DFT results

Task: estimate the GGA-PBEsol result for ordered Sc0.5Ga0.5N (space group R-3m) (+3% axial strain in the [11-20] direction).
Answer: mean atomic volume 10 Å³/atom

Task: estimate the GGA-PBEsol result for a sheet of SnGeBi4Te8 (+1% uniaxial strain in its plane, at right angles to a shortest lattice vector).
Answer: transverse in-plane strain ε_trans -0.235 %

Task: estimate the GGA-PBEsol result for ScCrGa2 (space group P4/mmm) (remark: not the ground state).
Answer: density of states N(E) averaged over approximately EF ± 0.2 eV 0.685 states/eV per atom, average electron speed at the Fermi level 3.187 10⁵ m/s, near-EF spin polarization 18.33 % and max. atomic spin moment ms 2.371 Bohr magnetons

Task: estimate the LDA result for Na2Ti2Sb2O (space group I4/mmm) (+3.6% isotropic strain within the (110) plane).
Answer: net magnetic moment μ 0.0 μB per atom

Task: estimate the r²SCAN result for ordered ScSbS1.5Se1.5 (space group R3m) (under 1 GPa pressure).
Answer: me* 0.83 m_0

Q: What does PW91 give for Y3Sc2GaN6 (space group P3m1) (+1.6% isotropic strain within the (11-20) plane)?
A: The theoretical electronic band gap is 0.4 eV.

Task: estimate the SevenNet-l3i5 (machine-learned potential) result for MgCdScGa3O8 (space group R3m).
Answer: formation energy -2.1 eV per atom

Task: estimate the GGA-PBE result for CdZnNb2S7 (space group C2).
Answer: mean atomic volume 25 Å³/atom

Task: estimate the WC result for beta-ZrSi (space group Cmcm).
Answer: density of states N(E) averaged over approximately EF ± 0.2 eV 0.292 states/eV per atom and average electron speed at the Fermi level 4.867 10⁵ m/s

Q: What does GGA-PBEsol give for LiPtIn2 (space group Fm-3m)?
A: The lowest q = 0 optical phonon frequency ν_opt (minus sign if imaginary) is 112.8 cm-1.

Q: What does MACE-MPA-0 (machine-learned potential) give for KScNb2O6 (space group Amm2) (remark: without LO-TO splitting)?
A: The highest optical phonon frequency at Γ is 611 cm-1.

Q: What does r²SCAN give for wurtzite GaSb (space group P63mc)?
A: The mean atomic volume is 29 Å³/atom.